{"compound": "hexagonal CaPdP", "space_group": "No. 194", "method": "DFT (PBEsol)", "formation energy [eV/atom]": -1.04}
{"compound": "Fe3Zn", "space_group": "R-3m", "method": "DFT (PBEsol)", "electronic density of states near the Fermi level (within about 0.2 eV) [states/eV per atom]": 1.079, "average Fermi velocity [10⁵ m/s]": 2.684, "electron spin polarization in an energy window around EF [%]": 10.71, "maximum local spin moment [μ_B]": 1.486, "magneto-crystalline anisotropy energy per atom (positive values indicate an easy axis) [meV/atom]": -0.034, "MAE per unit volume (positive for easy-axis anisotropy) [MJ/m³]": -0.498}